SrCaLaBiO6 (space group Pc) by r2SCAN → crystal density 6.37 g/cm³, energy above the lowest-energy combination of other phases -24 meV/atom, cohesion energy 5.34 eV/atom